First-principles data

| compound | symmetry | theory | result |
|---|---|---|---|
| BaZnMn$_{2}$F$_{8}$ | P2/m | r2SCAN+U | net magnetic moment μ 0.00 μB/atom |
| Pd4Au4Sn | I4/mmm | HSE | computed band-gap energy 0.00 eV |
| K$_{2}$OsBr$_{4}$Cl$_{2}$ | C2/m | r2SCAN+rVV10 | Os–Cl nearest-neighbor distance 2.30 angstrom; Os–Br nearest-neighbor distance 2.51 angstrom; K–Cl nearest-neighbor distance 3.24 angstrom |
| K$_{2}$FeSe$_{2}$ | Ibam | r2SCAN+rVV10 | net magnetic moment μ 0.00 μB/atom |
| tetragonal TbNi2B2C | I4/mmm | r²SCAN | L* value 76; color coordinate a* 3; b* -2; metric chroma C*$_{ab}$ 3 |
| Fr2KDyCl6 | Fm-3m | r2SCAN+rVV10 shifted to the HSE06 gap | energy at which direct absorption first reaches 10 per micrometre 6.80 eV; α$_{dir}$(589 nm) 0.00 per μm; ideal solar conversion efficiency of a 0.5 micron thick PV cell without phonon-assisted absorption 0.0 % |
| CrI$_{2}$ | C2/m | r2SCAN+U+rVV10 | Bader partial charge averaged over Cr sites 1.11 e; Bader partial charge averaged over I sites -0.55 e |
| GeAs2Te4 | R-3m | HSE | computed band-gap energy 0.45 eV |